Simulation summary

PBEsol predicts that Ge2 Hf1 Ni2 Si2 Zr1 (space group No. 25) (1 + 1 superlattice) has an E$_f$ of -0.7 eV per atom.

Experiment gives MnCo2Sn (L2_1, Fm-3m) an ordered moment of 3.6 μB (for Mn). HSE03 predicts that MnCo2Sn (space group P4/mmm) has a density of electronic states g(E) within roughly 0.4 eV on either side of the Fermi level of 0.471 states/eV per atom, a spin polarisation of the electronic states near the Fermi level of -43.34 % and a largest atomic spin magnetic moment of 4.040 μ_B.

HSE06 gives fluorite-type PtIn$_2$ a density of electronic states g(E) within roughly 0.4 eV on either side of the Fermi level of 0.328 states/eV per atom, a Hill shear modulus of 32.36 GPa, a Hill-averaged Young's modulus of 88.08 GPa, an elastic stiffness coefficient c$_{11}$ of 145.0 GPa, an elastic stiffness coefficient c$_{12}$ of 85.68 GPa and an elastic stiffness coefficient c$_{44}$ of 34.29 GPa.

PBEsol predicts that C4 Cu2 K1 Rb1 (space group No. 123) (2 + 2 superlattice) (remark: doubtful) has a m$_e$* of 0.49 m0.

PBEsol gives Fe1 Rh1 Zr4 (space group No. 97) a density of electronic states g(E) within roughly 0.4 eV on either side of the Fermi level of 1.169 states/eV per atom.

MACE-MPA-0 (machine-learned potential) gives Al3 Cu1 Pt4 (space group No. 47) a Hill shear modulus of 67.88 GPa, a Hill-averaged Young's modulus of 183.6 GPa, a largest normal-mode wavenumber at the simulation cell's Brillouin-zone center of 289.4 cm^-1, a VRH Poisson's ratio of 0.352, a v$_L$ (polycrystal) of 4.707 km/s and a v$_t$ (polycrystal) of 2.248 km/s.

PBEsol gives VPd2 (space group Immm) a compression modulus of 223 GPa.

vdW-DF-cx predicts that Co1 Cu1 Ga1 Ru1 (space group No. 99) has a density of electronic states g(E) within roughly 0.4 eV on either side of the Fermi level of 1.160 states/eV per atom, a spin polarisation of the electronic states near the Fermi level of -31.10 % and a largest atomic spin magnetic moment of 0.944 μ_B.

MACE-MPA-0 (machine-learned potential) gives Au1 Cu2 Pd1 Sn2 (space group No. 107) (1 + 1 superlattice) a compression modulus of 89 GPa.

AM05 gives Au1 Pb1 Y2 (space group No. 11) a density of electronic states g(E) within roughly 0.4 eV on either side of the Fermi level of 0.803 states/eV per atom.

PBEsol gives Ni4CuAu (space group P-3m1) (1 + 1 superlattice) an average volume per atom of 12 Å³/atom.

r2SCAN predicts that zircon-type DyVO$_4$ has an E$_f$ of -3.2 eV per atom.